{"formula": "zinc-blende CdSe(110) surface", "case": "6.6 Å thick film", "xc": "HSE06@PBE", "calculated lowest direct band-gap energy E_dir [eV]": 2.201, "experiment": "bulk CdSe (zincblende, F-43m): band gap 1.7 eV (300 K)"}